Calculated properties

reaction of Nb(CH3)3Cl2 with SiH4 to form Nb(SiH3)(CH3)2Cl2 and CH4 in the gas phase; ωB97M-V//ωB97X-D3(BJ) (remark: not checked against measurements); ΔH‡ (298 K, singlet path, vs. separated reactants) 108.0 kJ mol⁻¹
the gas-phase reaction SbH3 + HF → SbH2F + H2; CCSD(T)//PBE0-D3(BJ) (remark: not checked against measurements; the barrier from the reactants' complex may be much higher); enthalpy of activation, ΔH‡, at T = 298 K for a single step, with separated reactants as the zero of enthalpy 159.9 kJ mol⁻¹
reaction of BBr3 with Si2H6 to form BBr2SiH3 and SiH3Br in the gas phase; ωB97M-V//ωB97X-D3(BJ) (remark: not checked against measurements); ΔH‡ (298 K, singlet path, vs. separated reactants) 129.8 kJ mol⁻¹
the gas-phase reaction Al(N(CH3)2)2(iPr-amd) → Al(CH3CH(CH3)NC(CH2)NCH(CH3)CH3)(N(CH3)2) + HN(CH3)2, iPr-amd: N,N'-diisopropylacetamidinate; rev-vdW-DF2//PBE0-D3(BJ) (remark: the same calculation in ωB97M-V missed its lab check on main-group barriers; the saddle lies below the separated products); ΔH‡ at 298 K for one step 150.3 kJ mol⁻¹
abstraction SiH2(CH3)2(g) + OH(g) → SiH2(CH2)(CH3)(g) + H2O(g); CCSD(T)//ωB97X-D3(BJ) (remark: the same calculation in ωB97M-V missed its lab check on activation energies); enthalpy of the doublet transition state relative to the separated reactants at 298 K 8.7 kJ mol⁻¹
gas-phase reaction Sn(OEt)2 → Sn(OH)(OEt) + C2H4; PBE0-D3(BJ) (remark: not checked against measurements); enthalpy of activation, ΔH‡, at T = 298 K for one step 253.7 kJ mol⁻¹; activation entropy ΔS‡ at T = 298 K and p = 1 bar for a single step 2 J/(mol K)
gas-phase reaction InMe2(OiPr) + H2O → InMe2(OH) + iPrOH; PBE0-D3(BJ) (remark: not checked against measurements; the saddle lies below the separated products; the reactants first form a complex; the barrier from the reactants' complex may be much higher); enthalpy of activation, ΔH‡, at T = 298 K for a single step, with separated reactants as the zero of enthalpy -60.9 kJ mol⁻¹; activation entropy at 298 K and 1 bar for a single step, relative to separated reactants -163 J/(mol K)
gas-phase reaction Hf(CH3O)3Cp + cyclo[CH2SiH2CH2SiH2] → Hf(CH2SiH2CH2SiH2OCH3)(CH3O)2Cp, second reactant: a molecular model of a carbosilane ring of two Si; surface modeled: a low-k organosilicate; PW6B95-D3(BJ)//ωB97X-D3(BJ) (remark: not checked against measurements); ΔH‡ (298 K, singlet path, vs. separated reactants) 36.3 kJ mol⁻¹
gas-phase abstraction Si(CH3)3(N(CH3)2) + H → Si(CH2)(CH3)2(N(CH3)2) + H2; ωB97M-V//ωB97X-D3(BJ) (remark: this method missed its lab check on activation energies); enthalpy of the doublet transition state relative to the separated reactants at 298 K 35.0 kJ mol⁻¹
the gas-phase reaction Ti(OMe)3(OtBu) → Ti(OH)(OMe)3 + Me2C=CH2; r2SCAN-D4//PBE0-D3(BJ) (remark: not checked against measurements); enthalpy of activation, ΔH‡, at T = 298 K for one step 204.2 kJ mol⁻¹
the gas-phase reaction Si(nBu)F3 → SiHF3 + C4H8, C4H8: 1-butene; PBE0-D3(BJ) (remark: not checked against measurements); enthalpy of activation, ΔH‡, at T = 298 K for one step 318.7 kJ mol⁻¹; activation entropy ΔS‡ at T = 298 K and p = 1 bar for a single step -5 J/(mol K)
the gas-phase reaction HfCpCl3 + Si(OSiH3)3 → HfCpCl2 + SiCl(OSiH3)3, second reactant: a molecular model of an E′ centre, which is a threefold Si with an unpaired electron; surface modeled: silica; PBE0-D3(BJ)//ωB97X-D3(BJ) (remark: not checked against measurements; strong spin-orbit coupling is left out); enthalpy of the doublet transition state relative to the separated reactants at 298 K -4.6 kJ mol⁻¹
the gas-phase ligand exchange BCl3 + Al(CH3)3 → BCl2CH3 + Al(CH3)2Cl; ωB97M-V//ωB97X-D3(BJ) (remark: not checked against measurements); ΔH‡ (298 K, singlet path, vs. separated reactants) -0.2 kJ mol⁻¹
gas-phase oxidative addition Pt(CH3)2(cod) + HCl → PtH(CH3)2(cod)Cl, cod: 1,5-cyclooctadiene; PBE0-D3(BJ)//ωB97X-D3(BJ) (remark: the same calculation in ωB97M-V missed its lab check on activation energies); ΔH‡ (298 K, singlet path, vs. separated reactants) 92.9 kJ mol⁻¹
gas-phase reaction MoOF3 + H2 → Mo(O)HF2 + HF; r2SCAN-D4//PBE0-D3(BJ) (remark: not checked against measurements); enthalpy of activation, ΔH‡, at T = 298 K for a single step, with separated reactants as the zero of enthalpy 84.2 kJ mol⁻¹
the gas-phase reaction Sb(NiPr2)3 → SbH(NiPr2)2 + iPrN=CMe2; ωB97M-V//PBE0-D3(BJ) (remark: not checked against measurements); enthalpy of activation, ΔH‡, at T = 298 K for one step 231.7 kJ mol⁻¹; one-step Gibbs energy of the transition state relative to the reactants at 298 K and 1 bar 230 kJ mol⁻¹; one-step Gibbs energy of the transition state relative to the reactants at 500 K and 1 bar 230 kJ mol⁻¹; one-step Gibbs energy of the transition state relative to the reactants at 700 K and 1 bar 229 kJ mol⁻¹